DFT results

When Sr5PbSe6 in P-31m is calculated with PBEsol, the volume is 30 Å³/atom.
We ran r2SCAN on Ag2InBiI6 in R3 and found that its volume is 41 Å³/atom.